Simulation summary

When the point defect V_Sc^{×} in ordered Sc0.5In0.25Al0.25N [R-3m] (supercell of 32 atoms) is calculated with GGA-PBEsol, the avg. 1NN radial relaxation around the defect (+ outward, − inward) is 0.117 Å and the maximum host-atom displacement Δr_max is 0.127 Å.
When B20 MnSi(001) (film thickness 8.9 Å) is calculated with r²SCAN (remark: doubtful), the E_vac − E_F is 4.4 eV.
We ran GGA-PBEsol on KInS2(11-20) [R-3m] (film thickness 5.9 Å) and found that its E_vac − E_VBM is 4.4 eV.
When ordered AlP0.75Sb0.25 [R3m] is calculated with r²SCAN, the N(E) within ~0.4 eV of E_F is 0.029 states/eV per atom.
We ran revPBE on ordered PtGe0.5Si0.5(100) [Pmma] (film thickness 5.0 Å) and found that its E_vac − E_F is 4.6 eV.
We ran LAK on the point defect P_Si (next to 1 Ge and 3 Si) in ordered Ge0.4Si0.6 [Cm] (1 out of 18) and found that its calculated widest gap in the density of states around E_F is 0.849 eV and its calculated E_LUMO − E_HOMO is 0.000 eV.
When ordered Ga0.5Al0.5N(11-20) [P3m1] (film thickness 7.9 Å) is calculated with GGA-PBE, the CBM depth below vacuum is 3.6 eV.
When Ta2WVP4 [P3m1] is calculated with MS2, the N(E) within ~0.4 eV of E_F is 0.304 states/eV per atom.
We ran SCAN on ordered Sc0.75In0.25N(010) [P21/m] (film thickness 6.5 Å) (remark: doubtful: it includes the strain energy of another functional's geometry) and found that its E_surf is 2.4 J m-2.
We ran GGA-PBEsol on La4ZrSi2O12 [R-3] and found that its reciprocal of the direction-averaged inverse hole effective mass is 1.484 m_e.
We ran PET-OMat-S (machine-learned potential) on the point defect Au_Pt in Cs2PtC2 [P-3m1] (1 out of 6) and found that its substitution energy is 0.8 eV.
When the point defect Pd_Pt (4-fold site) in LaPt2Si2 [P4/nmm] (doped with 12.5% palladium) is calculated with GGA-PBE, the unit-cell edge length a is 4.321 Å, the c is 9.895 Å, the ⟨d⟩ from the doped site to its 4 NNs is 2.539 Å and the relative change in mean atomic volume is 0.033 %.
When Sb2S3 [R-3m] is calculated with PBE+D3(BJ), the unit-cell edge length a is 3.877 Å, the c is 27.10 Å, the D_calc is 4.797 g/cc, the nearest-neighbor distance averaged over all atoms is 2.703 Å and the average layer-to-layer distance is 9.034 Å. As measured, Sb2S3 (Pnma) has a density of 4.64 g/cm³ (288 to 298 K).
When the point defect O_i^{×} in anti-ThCr2Si2-type La2BiO2 (supercell of 25 atoms) is calculated with GGA-PBEsol, the N(E) within ~0.4 eV of E_F is 0.138 states/eV per atom.
We ran GGA-PBEsol on rutile-type PdF2(001) [P42/mnm] (film thickness 6.9 Å) and found that its E_vac − E_F is 5.5 eV.
We ran GGA-PBE on ordered NiGe0.125Si0.875 [Pm] and found that its atomic volume is 12 Å³ per atom.
We ran GGA-PBE on PtNiSi [I-4m2] (remark: doubtful: it includes the strain energy of another functional's geometry) and found that its formation energy from the elements is -0.5 eV/atom.
When the point defect V_F^{×} in Ca3PbF8 [Pm-3m] (supercell of 24 atoms) is calculated with r²SCAN, the total magnetic moment per cell is 1 μB and the largest atomic spin magnetic moment is 0.408 μB.
When GeAs5Te9 [P1] (close pair) is calculated with rVV10, the shortest Ge···Ge pair distance d_min is 3.880 Å.
We ran GGA-PBE on Cs2SnBr2I4(110) [Imm2] (film thickness 13.7 Å) and found that its E_surf is 0.0 J m-2.
When a neutral Al vacancy in Zr2AlC MAX phase [P63/mmc] (32-atom cell) is calculated with GGA-PBEsol, the N(E) within ~0.4 eV of E_F is 0.469 states/eV per atom.
When ordered AlP0.5Sb0.5 [Cm] is calculated with GGA-PBE, the bulk elastic modulus is 61 GPa.
We ran PET-OMat-S (machine-learned potential) on the (100) surface of HfZrTi2N2 [Cmmm] (7.0 Å film) and found that its E_surf is 1.9 J m-2.
When the point defect Si_P (site 2 of 2) in In3P2As [P3m1] (1 out of 8) is calculated with r²SCAN+D4 (remark: doubtful), the total magnetic moment per cell is 0.220 μB and the largest atomic spin magnetic moment is 0.031 μB.